Calculated properties

elementary step *SiH → *H + *Si on Mo(111) | rev-vdW-DF2 | TS Si···H distance (bond cleavage) 1.81 Å | magnitude of the imaginary vibrational wavenumber at the saddle point, slab kept rigid 462 1/cm | q_Bader(ads) at the TS -0.62 e | ZPE correction to the forward barrier -0.05 eV